Simulation summary

a free pair of neutral hydrogen and barium atoms (vs. Ecm, classical scattering on the repulsive part of V(r), lowest state found) was studied in scalar-relativistic MP2 (remark: not checked against measurements), where its transport cross-section σtr at E = 100 eV equals 1.42 Å² and its transport cross-section σtr at E = 300 eV equals 0.632 Å².
Within scalar-relativistic CCSD(T), an isolated pair of neutral Br and Re atoms (lowest electronic state found, classical scattering by the repulsive part of the potential, by centre-of-mass energy) (remark: not checked against measurements) is found to have a transport cross-section σtr at E = 100 eV of 4.92 Å², a transport cross-section σtr at E = 300 eV of 3.18 Å², a transport cross-section σtr at E = 1000 eV of 1.78 Å² and a transport cross-section σtr at E = 3000 eV of 0.989 Å².
Within scalar-relativistic MP2, a free pair of neutral arsenic and indium atoms (vs. Ecm, classical scattering on the repulsive part of V(r), lowest state found) (remark: not checked against measurements) is found to have a transport cross-section σtr at E = 100 eV of 4.52 Å² and a transport cross-section σtr at E = 300 eV of 2.94 Å².
Within scalar-relativistic r2SCAN, a free pair of neutral strontium and tungsten atoms (vs. Ecm, classical scattering on the repulsive part of V(r), lowest state found) (remark: not checked against measurements) is found to have a transport cross-section σtr at E = 100 eV of 5.03 Å², a transport cross-section σtr at E = 300 eV of 3.25 Å², a transport cross-section σtr at E = 1000 eV of 1.85 Å² and a transport cross-section σtr at E = 3000 eV of 1.02 Å².
an isolated pair of neutral Lu and W atoms (lowest electronic state found, classical scattering by the repulsive part of the potential, by centre-of-mass energy) was studied in scalar-relativistic r2SCAN (remark: not checked against measurements), where its transport cross-section σtr at E = 100 eV equals 4.98 Å², its transport cross-section σtr at E = 300 eV equals 3.38 Å², its transport cross-section σtr at E = 1000 eV equals 2.07 Å² and its transport cross-section σtr at E = 3000 eV equals 1.24 Å².
a free pair of neutral thallium and bismuth atoms (vs. Ecm, classical scattering on the repulsive part of V(r), lowest state found) was studied in scalar-relativistic ωB97M-V (remark: not checked against measurements), where its transport cross-section σtr at E = 100 eV equals 6.34 Å², its transport cross-section σtr at E = 300 eV equals 4.28 Å², its transport cross-section σtr at E = 1000 eV equals 2.55 Å² and its transport cross-section σtr at E = 3000 eV equals 1.46 Å².
an isolated pair of neutral Mg and Sr atoms (lowest electronic state found, classical scattering by the repulsive part of the potential, by centre-of-mass energy) was studied in scalar-relativistic CCSD(T) (remark: not checked against measurements; less sure, as one determinant describes the pair poorly), where its transport cross-section σtr at E = 100 eV equals 3.83 Å², its transport cross-section σtr at E = 300 eV equals 2.03 Å², its transport cross-section σtr at E = 1000 eV equals 0.984 Å² and its transport cross-section σtr at E = 3000 eV equals 0.449 Å².
Within scalar-relativistic MP2, a free pair of neutral zirconium and tin atoms (vs. Ecm, classical scattering on the repulsive part of V(r), lowest state found) (remark: not checked against measurements; less sure, as one determinant describes the pair poorly) is found to have a transport cross-section σtr at E = 100 eV of 5.35 Å², a transport cross-section σtr at E = 300 eV of 3.33 Å², a transport cross-section σtr at E = 1000 eV of 1.86 Å² and a transport cross-section σtr at E = 3000 eV of 0.995 Å².
a free pair of neutral titanium and ruthenium atoms (vs. Ecm, classical scattering on the repulsive part of V(r), lowest state found) was studied in scalar-relativistic PBE0 (remark: not checked against measurements), where its transport cross-section σtr at E = 100 eV equals 3.54 Å², its transport cross-section σtr at E = 300 eV equals 2.33 Å², its transport cross-section σtr at E = 1000 eV equals 1.34 Å² and its transport cross-section σtr at E = 3000 eV equals 0.684 Å².
Within scalar-relativistic r2SCAN, a free pair of neutral chromium and arsenic atoms (vs. Ecm, classical scattering on the repulsive part of V(r), lowest state found) (remark: not checked against measurements) is found to have a transport cross-section σtr at E = 100 eV of 3.75 Å², a transport cross-section σtr at E = 300 eV of 2.30 Å², a transport cross-section σtr at E = 1000 eV of 1.17 Å² and a transport cross-section σtr at E = 3000 eV of 0.590 Å².
Within scalar-relativistic CCSD(T), a free pair of neutral lithium and chromium atoms (vs. Ecm, classical scattering on the repulsive part of V(r), lowest state found) (remark: not checked against measurements; less sure, as one determinant describes the pair poorly) is found to have a transport cross-section σtr at E = 100 eV of 1.54 Å², a transport cross-section σtr at E = 300 eV of 0.741 Å², a transport cross-section σtr at E = 1000 eV of 0.297 Å² and a transport cross-section σtr at E = 3000 eV of 0.109 Å².
Within scalar-relativistic LDA, an isolated pair of neutral Cu and I atoms (lowest electronic state found, classical scattering by the repulsive part of the potential, by centre-of-mass energy) (remark: not checked against measurements) is found to have a transport cross-section σtr at E = 100 eV of 4.27 Å², a transport cross-section σtr at E = 300 eV of 2.79 Å², a transport cross-section σtr at E = 1000 eV of 1.57 Å² and a transport cross-section σtr at E = 3000 eV of 0.830 Å².
a free pair of neutral magnesium and tin atoms (vs. Ecm, classical scattering on the repulsive part of V(r), lowest state found) was studied in scalar-relativistic LDA (remark: not checked against measurements), where its transport cross-section σtr at E = 100 eV equals 3.72 Å², its transport cross-section σtr at E = 300 eV equals 2.25 Å², its transport cross-section σtr at E = 1000 eV equals 1.11 Å² and its transport cross-section σtr at E = 3000 eV equals 0.528 Å².
Within scalar-relativistic LDA, an isolated pair of neutral Zr and Tl atoms (lowest electronic state found, classical scattering by the repulsive part of the potential, by centre-of-mass energy) (remark: not checked against measurements) is found to have a transport cross-section σtr at E = 100 eV of 5.55 Å², a transport cross-section σtr at E = 300 eV of 3.55 Å², a transport cross-section σtr at E = 1000 eV of 2.04 Å² and a transport cross-section σtr at E = 3000 eV of 1.13 Å².
a free pair of neutral rubidium and palladium atoms (vs. Ecm, classical scattering on the repulsive part of V(r), lowest state found) was studied in scalar-relativistic MP2 (remark: not checked against measurements), where its transport cross-section σtr at E = 100 eV equals 4.63 Å², its transport cross-section σtr at E = 300 eV equals 3.03 Å², its transport cross-section σtr at E = 1000 eV equals 1.72 Å² and its transport cross-section σtr at E = 3000 eV equals 0.898 Å².
a free pair of neutral aluminum and zirconium atoms (vs. Ecm, classical scattering on the repulsive part of V(r), lowest state found) was studied in scalar-relativistic MP2 (remark: not checked against measurements; less sure, as one determinant describes the pair poorly), where its transport cross-section σtr at E = 100 eV equals 3.84 Å², its transport cross-section σtr at E = 300 eV equals 2.17 Å², its transport cross-section σtr at E = 1000 eV equals 1.04 Å² and its transport cross-section σtr at E = 3000 eV equals 0.488 Å².